## C24H16 (P2_1), under 8 GPa
HSE06+D3(BJ) results
electron band mass: 1.02 m_e

## Pd4S (P-42_1c)
SevenNet-l3i5 (machine-learned potential) results
V/N: 15 Å³/atom

## Ag2In2S3Te (C2)
PBEsol results
lattice parameter a: 13.04 Å
lattice constant b: 5.906 Å
unit cell dimension c: 5.999 Å
ρ_calc: 5.373 g/cc
mean nearest-neighbour distance: 2.528 Å
lattice parameter β (conventional cell): 116.5 deg

## WCo4Rh4 (Cm)
PBEsol results
average DOS within approximately ±0.2 eV of the Fermi level: 1.346 states/eV per atom
spin polarization near E_F: -28.84 %
largest local magnetic moment (spin contribution): 1.365 μB